Computed values

Formula  Symmetry  System  Theory  Remark  Result
amorphous InGaZnO4 (cooled at 3 K/ps)  -  O atom (of those within 4 Å) whose 1s level changes most at an O vacancy holding one H (charge +1)  DFT-r2SCAN  such values missed their lab check; a learned potential made the glass; some sites include a lasting rearrangement of the glass  mean absolute nuclear quadrupole coupling constant C_Q of oxygen-17 across 21 sites 3.64 MHz; unsigned ¹⁷O QCC (C_Q), min. over 21 sites 1.83 MHz; ¹⁷O NMR quadrupolar coupling magnitude abs(C_Q), highest of 21 sites 6.28 MHz; standard deviation (1σ) of the magnitude of the ¹⁷O quadrupolar coupling constant C_Q over 21 sites 1.22 MHz; site-averaged magnitude of C_Q for ¹⁷O coordinated to 2 In and 1 Ga (3 sites) 3.77 MHz; site-averaged magnitude of C_Q for ¹⁷O coordinated to 1 In and 2 Ga (3 sites) 5.03 MHz
diamond cubic Si  Fd-3m  Zn on Si's site, charge -1, spin 1/2, about Cs symmetry, nucleus: Si with 3 Si at 2.34 to 2.35 Å and 1 Zn at 2.50 Å, with the most spin  r²SCAN on HSE06 geometries  the isotropic part lacks core polarization  isotropic HFCC of ²⁹Si -125 MHz; anisotropic HF interaction constant b for ²⁹Si (defined by A∥ = a + 2b) -34.3 MHz
clean Ru(0001)  -  reaction [C2H5O]* + Hf(MeCp)2Me(OMe) → Me* + [C2H5O]Hf(MeCp)2(OMe) (Hf(MeCp)2Me(OMe) = methoxo(methyl)bis(methylcyclopentadienyl)hafnium) at a full inhibitor layer of ethanol (bound by EtOH → C2H5O* + ½ H2; 5.7 per nm²), 1.57 nm² of surface per supercell  rev-vdW-DF2//r²SCAN+rVV10  not checked against measurements; the separated products may be too high  ΔE<sub>rxn</sub> (separated reactants → separated products) -0.14 eV
gaseous RuOCl  -  name: chlorooxoruthenium  PBE0-D3(BJ)//ωB97X-D3(BJ)  not checked against measurements; a ground state's spin is unsure; lacks the spin-orbit correction  vertical ionization energy 9.64 eV
dissociative electron capture by gaseous VBr<sub>3</sub> to give VBr<sub>2</sub>⁻ and atomic bromine  -  -  ωB97M-V//ωB97X-D3(BJ)  not checked against measurements  E<sub>th</sub> (thermochemical, 0 K) 0.86 eV
N-for-O substitution in amorphous In-Zn oxide with 1 In to every 5 Zn  -  E<sub>F</sub> = E<sub>C</sub>, relative to ½N<sub>2</sub> and ½O<sub>2</sub>, O site with Zn neighbors at 1.95, 1.96, 1.96 and 2.01 Å in the pristine host  HSE06 (relaxed in HSE06)  a learned potential made the glass; not checked against measurements, and a related check on crystals missed; one site in one model  E^f (q = +1) 5.24 eV; E^f (q = 0) 4.81 eV; E^f (q = -1) 3.99 eV
V_OH defect (one H inside an O vacancy) in a-In-Ga-Zn-O with In:Ga:Zn = 4:1:1  -  q = -1, H–Zn = 1.62 Å, H–In = 2.14 Å, nearest O at 2.55 Å from H  DFT-r2SCAN  a learned potential made the glass; this method's wavenumbers just missed their lab check  ω<sub>max</sub> of H (harmonic) 1553 cm⁻¹; Bader charge on H -0.49 e
a-In–Ga–Zn–O with cation ratio In:Ga:Zn = 1:1:2  -  O atom (bonded to 2 In and 2 Zn; to 2 In and 1 Zn without the defect; 3.15 Å from the defect) at an O vacancy holding one H (charge -1; as H on metal; the missing O was bonded to 2 In and 2 Zn; nearest metals In at 1.7 Å, Zn at 1.9 Å, Zn at 2.0 Å, Zn at 2.6 Å and Zn at 3.3 Å)  HSE06 on r²SCAN geometries  such values missed their lab check; a learned potential made the glass; it may ionize in a larger cell; metals trap two of the electrons, and in HSE06 such forms are almost never as stable as charge +1; includes a lasting rearrangement of the glass  ¹⁷O quadrupole coupling constant (C_Q) -3.27 MHz
anatase TiO2 with 2 In for Ti and 1 Mo for Ti in 8 formula units  -  lowest arrangement found, stress-free, space group P1, the ideal anatase cell's axes a ≤ b, single domain at 0 K and fixed strain  DFT (LDA)  the same calculation in r2SCAN+rVV10 missed its lab check; the cell is polar, so this may be a frozen ferroelectric's response  directionally averaged static relative permittivity ε<sub>r</sub> 47.9; ε<sub>a</sub>(0) 70.9; static relative permittivity along the b axis 53.1; static dielectric constant along c 19.8
gaseous SiF3(NiPr2)  -  name: (diisopropylamino)trifluorosilane  binary-encounter-Bethe (BEB) theory on Hartree-Fock orbitals with an ωB97M-V threshold  not checked against measurements  maximum total EI cross section 21.4 Å²; electron energy at which the ionization cross section peaks 87 eV
the reaction CH2CNCH2* → CH2CN* + CH2* on Cu(111)  -  -  rev-vdW-DF2  not checked against measurements  reaction energy at infinite separation of the adsorbed species 0.69 eV
a-SiO<sub>2</sub> slab with 4.1 surface OH per nm²  -  reaction O-H* + HfI4 → O-HfI3* + HI at a full inhibitor layer of (dimethylamino)trimethylsilane (bound by SiMe3(NMe2) + H* → SiC3H9* + C2H7N; 2.8 per nm²), 1.45 nm² of surface per supercell  optB88-vdW//r²SCAN+rVV10  not checked against measurements; an unconfirmed saddle; one patch of a glass that a learned potential made; the slab has a lower form  apparent barrier (transition state vs. separated reactants) 1.48 eV; reaction barrier from the adsorbed state 2.11 eV; TS energy on the inhibited surface relative to that on the uninhibited surface, each at its best site 2.34 eV
complex of one oxygen vacancy and added NH near the boundary between an amorphous SiO<sub>2</sub> film and the underlying amorphous InGaZnO<sub>4</sub> (atomistic model 2)  -  in the amorphous SiO<sub>2</sub>, 5.7 Å away from interface 1  DFT-r2SCAN  one site in one model; not checked against measurements  E<sub>B</sub> vs. free NH radical, positive if bound, constant charge 0 5.99 eV; binding energy relative to an isolated NH radical (positive if bound) with the Fermi level at the valence band maximum of amorphous InGaZnO<sub>4</sub> 4.43 eV; binding energy relative to an isolated NH radical (positive if bound) with the Fermi level at midgap of amorphous InGaZnO<sub>4</sub> 5.94 eV; E<sub>bind</sub> relative to a free NH radical (Fermi energy at the CBM of amorphous InGaZnO<sub>4</sub>, positive for exothermic binding) 5.99 eV
hafnon (HfO<sub>4</sub>Si)  -  Si monovacancy, charge 0, spin 1, about C1 symmetry, nucleus: O with 1 Si at 1.63 Å and 2 Hf at 2.15 to 2.23 Å, 3.28 Å from the atom with the most spin  r²SCAN on HSE06 geometries  a lower, rearranged state exists; the state is in doubt; in a test radical the isotropic part was over 25% off the all-electron value  isotropic hyperfine interaction with the oxygen-17 nucleus -2.17 MHz; oxygen-17 anisotropic hyperfine constant b, defined by A∥ = a + 2b -1.64 MHz
amorphous In-Ga-Zn oxide (In:Ga:Zn = 5:1:6)  -  O atom (bonded to 1 In, 1 Ga and 2 Zn at 1.85 to 2.33 Å), defect-free, quenched sample 3  DFT-r2SCAN  such values missed their lab check; a learned potential made the glass  ¹⁷O quadrupole coupling constant (C_Q) -2.23 MHz; quadrupolar asymmetry 0.60
interstitial N<sub>2</sub> molecule in Ga<sub>2</sub>O<sub>3</sub> (amorphous)  -  charge state 0, molecular N<sub>2</sub>, neither N atom bonded to a metal  DFT-r2SCAN  a learned potential made the glass  r(N–N) 1.093 Å; highest harmonic vibrational frequency of the defect atoms (host fixed) 2420 cm⁻¹; ⟨q<sub>Bader</sub>⟩ of those N atoms -0.01 e
Si<sub>3</sub>N<sub>4</sub> on polar Al<sub>0.25</sub>Ga<sub>0.75</sub>N surfaces  -  mean line of the regular N atoms inside the Al0.25Ga0.75N in a stack  PBEsol on HSE06 geometries  one small model of the interface  std. dev. over atoms of the initial-state N 1s BE shift 0.23 eV
Cp adsorbed on Si-terminated Mo3Si(110)  -  -  RPBE//rev-vdW-DF2  the same calculation in rev-vdW-DF2 missed its lab check  ΔE<sub>form</sub> (ref. CH<sub>4</sub>(g) and H<sub>2</sub>(g)) 6.61 eV
gas-phase ion-pair formation e⁻ + W(iPr)Cl5 → WCl5⁻ + iPr⁺ + e⁻  -  -  ωB97M-V//ωB97X-D3(BJ)  not checked against measurements; far from the other functionals  E<sub>th</sub> (thermochemical, 0 K) 4.35 eV
pristine (111) face of Cu<sub>2</sub>O  -  ordered monolayer of the carboxylic acid C12H22O2 (R-COOH → RCOO* + H*, R = undec-10-enyl, H* on a surface anion)  r²SCAN+rVV10 on rev-vdW-DF2 geometries  this kind of calculation missed its lab check; a non-stoichiometric surface may be more stable; at one density or more, not every molecule is bonded to the surface; at one density or more, protons moved, so the layer isn't quite the equation's product; at one density or more, includes a rearrangement of the surface  surface coverage giving the lowest energy per molecule, out of 3.23 and 4.84 3.23 molecules/nm²
isolated Mg⁰–W⁰ atom pair  -  lowest state found, impact parameter b = 0, vs. E<sub>cm</sub>  scalar-relativistic Hartree-Fock  not checked against measurements; lacks spin-orbit coupling, which matters here  distance of closest approach at 1 eV 2.335 Å; distance of closest approach at 3 eV 2.043 Å; distance of closest approach at 10 eV 1.675 Å; distance of closest approach at 30 eV 1.346 Å; distance of closest approach at 100 eV 1.031 Å
LiTaO3  R3c  LiNbO3-type structure, in shear on (01-12) along [01-1-1], other stresses relaxed  DFT-r2SCAN  -  elastic strain energy per atom at a shear strain of 14.9% 57.3 meV per atom; elastic strain energy per atom at a shear strain of 15.8% 63.6 meV per atom
EtOH adsorbed on bare Pd(111)  -  coverage 0.95 per nm², intact  r²SCAN+rVV10  -  Q<sub>Bader</sub>(adsorbate), net 0.05 e; ΔWF on adsorption -0.75 eV
the gas-phase dissociative ionization e⁻ + SiH2MeCl → SiH2Cl + CH3⁺ + 2 e⁻  -  -  ωB97M-V//ωB97X-D3(BJ)  not checked against measurements  E<sub>th</sub> (thermochemical, 0 K) 13.67 eV
gas-phase reaction Nb(O)Et3 → Nb(O)Et2 + Et  -  -  a collision-limit estimate on r²SCAN-D4//PBE0-D3(BJ)  not checked against measurements  upper bound on log10(k∞/s⁻¹) at 200 °C -8.2; upper bound on log10(k∞/s⁻¹) at 300 °C -3.5; upper bound on log10(k∞/s⁻¹) at 400 °C -0.2
polar orthorhombic (Pca21) Hf<sub>0.5</sub>Zr<sub>0.5</sub>O<sub>2</sub> with Ge on 6.25% of the cation sites  -  (001) film, +2% biaxial strain, Hf<sub>15</sub>Zr<sub>15</sub>Ge<sub>2</sub>O<sub>64</sub> SQS cell, single domain, axis 1 = long axis, axis 3 ∥ P (fluorite reference)  r²SCAN+rVV10  not checked against measurements  effective piezoelectric coefficient d<sub>33</sub>,f of a clamped film along the film normal -7.30 pm/V
transition state of the gas-phase ligand exchange Ga(CH3)3 + SiH3N(CH3)2 → Ga(N(CH3)2)(CH3)2 + SiH3CH3  -  singlet PES  ωB97X-D3(BJ)  -  Ga···C separation in the bond undergoing cleavage 2.26 Å; breaking-bond Ga-C MBO 0.43; Si···N separation in the bond undergoing cleavage 1.94 Å; breaking-bond Si-N MBO 0.65; length of the forming Ga–N bond 1.97 Å; Ga–N Mayer bond order (forming bond) 0.59
gas-phase reaction Mo(cyclo[CH2CHCHCHCHCHCH])(CO)2 + SiF(OH)(OSiH3)2 → MoH(cyclo[CH2CHCHCHCHCHCH])(OSiF(OSiH3)2)(CO)2  -  second reactant: a molecular model of a silanol beside a fluoride; surface modeled: silica  transition-state theory with Eckart tunneling on PW6B95-D3(BJ)//ωB97X-D3(BJ)  not checked against measurements; overstated, as the saddle lies below the reactants  log10 k at 100 °C (high-pressure limit, k in cm³ molecule⁻¹ s⁻¹) -16.2; log10 k at 200 °C (high-pressure limit, k in cm³ molecule⁻¹ s⁻¹) -16.5; log10 k at 300 °C (high-pressure limit, k in cm³ molecule⁻¹ s⁻¹) -16.7; log10 k at 400 °C (high-pressure limit, k in cm³ molecule⁻¹ s⁻¹) -16.7
bilayer of WSSe (Se-W-S from the bottom) on MoSe2 sliding from AbA BaB to AbA CbC stacking  -  site letters run upward, cations lowercase and anions uppercase, layers constrained to equal in-plane lattice constants  r²SCAN+rVV10  not checked against measurements  binding energy between AbA BaB-stacked layers 21.90 meV/Å²; sliding energy barrier from AbA BaB stacking 26.20 meV per unit cell; sliding barrier per unit area E<sub>b</sub>/A from AbA BaB stacking 2.834 meV/Å²; sliding barrier height (initial stacking AbA CbC) 3.02 meV per unit cell; peak shear stress between the layers on leaving the AbA BaB registry 587 MPa
amorphous Ga-Zn oxide (Ga:Zn = 2:1)  -  Ga atom (bonded to 5 O at 1.87 to 2.04 Å), defect-free, quenched sample 2  r²SCAN with semicore states  such values missed their lab check; a learned potential made the glass  ⁷¹Ga QCC (C_Q) 10.6 MHz
amorphous GaZnO_x (Ga/Zn = 1/5)  -  metal with the most spin at an O vacancy holding one H (charge 0; with one electron trapped on metals)  HSE06 on r²SCAN geometries  not checked against measurements; a learned potential made the glass; the isotropic part lacks core polarization; such forms are almost never the stable ones; most sites may ionize in a larger cell  isotropic ⁶⁷Zn hyperfine coupling (mean over 5 sites where that is Zn) 414 MHz; isotropic ⁶⁷Zn hyperfine coupling (lowest of 5 sites where that is Zn) 351 MHz; isotropic ⁶⁷Zn hyperfine coupling (highest of 5 sites where that is Zn) 561 MHz; scatter (1σ) of the isotropic ⁶⁷Zn hyperfine coupling (over 5 sites where that is Zn) 86 MHz
the reaction cyclo[CH(SiCl2)CHCHCHCH]* → (Cp)* + SiCl2* on Si-terminated NiSi2(111)  -  -  harmonic transition-state theory on RPBE//rev-vdW-DF2  a much lower path may exist  log₁₀ of the forward rate constant k<sub>f</sub> (s⁻¹) at 200 °C -1.6; log₁₀ of the forward rate constant k<sub>f</sub> (s⁻¹) at 300 °C 1.2; log₁₀ of the forward rate constant k<sub>f</sub> (s⁻¹) at 400 °C 3.2; log10 of the reverse reaction rate per site in s⁻¹ at unit coverages and 300 °C 2.1